First-principles data

| Compound | System | Functional | Result |
|---|---|---|---|
| zb-Zn₀.₆₇Mg₀.₃₃O:In with In on 12.5% of cation sites and compensating cation vacancies on 6.25% | fully relaxed Zn₂₃Mg₁₆In₆O₄₈ supercell, one special quasi-random structure | r2SCAN+rVV10 | effective coordination number of O 3.7; average bond distance of O to its bonded neighbors 1.979 Å |
| antipolar Pbca Hf₀.₅Zr₀.₅O₂ co-doped with 6.25% La on the cation sublattice and 3.12% H on the anion sublattice | fully relaxed Hf₁₅Zr₁₅La₂O₆₂H₂ supercell, one special quasi-random structure | r2SCAN+rVV10 | effective coordination number of O 3.4; average bond distance of O to its bonded neighbors 2.146 Å; effective coordination number of H 2.9; average bond distance of H to its bonded neighbors 2.105 Å |